Formula  Symmetry  System  Method  Remark  Result
BaAg2P2  No. 139  -  SOGGA  -  density of states within about 0.2 eV of the Fermi level 0.322 states/eV per atom
ordered Zr0.5Ti0.5S3  No. 2  -  LDA  -  hole mass (harmonic mean over directions) 0.733 m_e
BiSeI  P21/m  -  rev-vdW-DF2  -  mean electron mass 0.22 m_e
SiHBr3  No. 173  at a pressure of 2 GPa  r2SCAN+D3(BJ)  -  volume 25 Å³/atom
Pb2IrO4  P4/mmm  -  PBEsol  -  energy of formation -0.8 eV/atom
Pd2Sn  No. 194  -  r2SCAN-L  -  density of states within about 0.2 eV of the Fermi level 0.428 states/eV per atom
MgPbSSe  No. 187  biaxially strained by -0.8% in the (0001) plane  PBEsol  -  lowest optical phonon at the zone centre (negative if imaginary) 38.99 cm⁻¹
NaIrS2  No. 164  -  LDA  doubtful  mean electronic relative permittivity 10.31; long-wavelength refractive index (mean over directions) 3.212
CuIn3As2Se2  P-4m2  -  SG4  -  volume 26 Å³/atom
Ba5In  No. 123  -  PET-OMat-S (machine-learned potential)  -  shear modulus (Hill average) 7.39 GPa; Young's modulus (Hill average) 17.88 GPa; elastic constant C11 22.08 GPa; elastic constant C12 3.13 GPa; elastic constant C13 6.76 GPa; elastic constant C33 15.34 GPa
La2Cu2AlInGa4  No. 25  -  PBEsol  -  lowest optical phonon at the zone centre (negative if imaginary) 65.53 cm⁻¹
Hg5ZnSe5Te  P3  -  PET-OMat-S (machine-learned potential)  -  volume 30 Å³/atom